Computed values

Crystal, Space group, System, Functional, Remark, Result
rock-salt RbBr, Fm-3m, "neutral Rb interstitial, 32-atom cell", DFT-LDA, doubtful, total spin magnetic moment of the cell 0.019 Bohr magnetons; maximum atom-resolved spin moment 0.000 Bohr magnetons
PbSe₃Sn₂, "P3̄m1, trigonal", "(112̄0) face, 4.2 Å film", HSE, -, CBM depth below vacuum 3.30 eV
ScAuGe, P4/nmm, -, GGA-PBE, doubtful, average DOS within approximately ±0.2 eV of the Fermi level 0.387 states/eV per atom
hafnium titanate, "Pmn2₁, orthorhombic", -, GGA-PBE, -, hole effective mass (harmonic mean over directions) 2.123 m_e